compound, theory, result
"As for Si in plane 1 (site 3, with 4 Ti and 2 Si as neighbours) at a contact of amorphous Ti0.50Si0.50 on Si, sample 7", r2SCAN, extra volume due to the impurity atom 3.12 Å3; residual energy E_res after removing the dopant 0.00043 eV; magnitude of the residual volume change ΔV_res after dopant removal 0.045 Å3
Σ5(210) copper grain boundary with oxygen segregated to interstitial site 1 in a 2-fold supercell, r2SCAN, grain boundary segregation energy per defect -1.17 eV; grain boundary excess energy 0.35 J m⁻²; GB expansion e_GB 0.550 angstrom; specific resistance γ_R 0.614 fΩ m²
"boron dopant occupying germanium site 3, surrounded by 4 Ti and 3 Si, in the film of an a-Ti0.50(Si,Ge)0.50-on-Si0.5Ge0.5 contact (wide sample 3)", HSE06+SOC, segregation energy ΔE_seg vs. bulk -1.22 eV; electron SBH shift -0.062 eV
Ir Σ11(113) grain boundary with Si substituted at the tight site, r2SCAN, grain boundary segregation energy per defect -0.33 eV; grain boundary excess energy 0.16 J m⁻²; GB expansion e_GB 1.20 angstrom; specific resistance γ_R 1.049 fΩ m²